crystal & symmetry & method & result \\
\hline
Mg$_{3}$PdZn$_{2}$ & Cmmm & r²SCAN & unscreened plasma energy of free electrons 7.20 eV; least unscreened plasma energy over polarisations 6.62 eV; lowest plasmon 12.04 eV; plasmonic quality −ε1/ε2 at 633 nm 1.5; sunlight absorbed by an opaque piece 19 %; daylight through a 10 nm film 22 % \\
LaPtAuSi$_{2}$ & P4/nmm & r²SCAN & unscreened plasma energy of free electrons 4.92 eV; least unscreened plasma energy over polarisations 3.11 eV; lowest plasmon 15.20 eV; sunlight absorbed by an opaque piece 46 %; daylight through a 10 nm film 30 %; width of hyperbolic range 0.00 eV \\
ScZr$_{3}$Ru$_{4}$ & Pmmm & r²SCAN & unscreened plasma energy of free electrons 5.07 eV; least unscreened plasma energy over polarisations 4.75 eV; lowest plasmon 11.62 eV; sunlight absorbed by an opaque piece 46 %; daylight through a 10 nm film 23 %; width of hyperbolic range 0.00 eV \\
YRuRhP$_{2}$ & I-4m2 & r²SCAN & unscreened plasma energy of free electrons 4.44 eV; least unscreened plasma energy over polarisations 3.77 eV; lowest plasmon 18.50 eV; sunlight absorbed by an opaque piece 46 %; daylight through a 10 nm film 30 %; width of hyperbolic range 0.00 eV \\
Sc$_{4}$In$_{2}$CN & P-3m1 & r²SCAN & unscreened plasma energy of free electrons 4.04 eV; least unscreened plasma energy over polarisations 0.74 eV; lowest plasmon 12.71 eV; sunlight absorbed by an opaque piece 48 %; daylight through a 10 nm film 37 %; width of hyperbolic range 0.00 eV \\
Mg$_{2}$Ni$_{2}$Al & Immm & r²SCAN & unscreened plasma energy of free electrons 5.96 eV; least unscreened plasma energy over polarisations 4.57 eV; lowest plasmon 14.72 eV; plasmonic quality −ε1/ε2 at 633 nm 0.30; sunlight absorbed by an opaque piece 36 %; daylight through a 10 nm film 31 % \\
B1 scandium arsenide & - & r²SCAN & unscreened plasma energy of free electrons 2.60 eV; lowest plasmon 0.63 eV; width of clear window above plasmon 0.00 eV; sunlight absorbed by an opaque piece 58 %; daylight through a 10 nm film 31 %; mean interband ε2 from 800 to 2500 nm 7.8 \\
MgNiAl4 & Pmma & r²SCAN & unscreened plasma energy of free electrons 5.08 eV; least unscreened plasma energy over polarisations 4.40 eV; lowest plasmon 15.78 eV; plasmonic quality −ε1/ε2 at 633 nm 0.16; sunlight absorbed by an opaque piece 33 %; daylight through a 10 nm film 10 % \\
BiIn$_{4}$SnS$_{8}$ & R3m & r2SCAN+rVV10 & unscreened plasma energy of free electrons 2.12 eV; least unscreened plasma energy over polarisations 1.73 eV; lowest plasmon 15.45 eV; interband onset 0.71 eV; sunlight absorbed by an opaque piece 75 %; daylight through a 10 nm film 64 % \\
CaPd$_{2}$Au$_{10}$ & Fmmm & r²SCAN & unscreened plasma energy of free electrons 5.12 eV; least unscreened plasma energy over polarisations 4.41 eV; plasmonic quality −ε1/ε2 at 633 nm 0.47; sunlight absorbed by an opaque piece 35 %; daylight through a 10 nm film 32 %; width of hyperbolic range 0.00 eV \\
Mn$_{3}$Co & P4/mmm & r²SCAN & unscreened plasma energy of free electrons 3.65 eV; least unscreened plasma energy over polarisations 3.52 eV; lowest plasmon 14.64 eV; sunlight absorbed by an opaque piece 46 %; daylight through a 10 nm film 16 %; width of hyperbolic range 0.00 eV \\
BaPtBiAs & Cmcm & r2SCAN+rVV10 & unscreened plasma energy of free electrons 3.39 eV; least unscreened plasma energy over polarisations 1.81 eV; lowest plasmon 11.93 eV; sunlight absorbed by an opaque piece 47 %; daylight through a 10 nm film 31 %; width of hyperbolic range 0.00 eV \\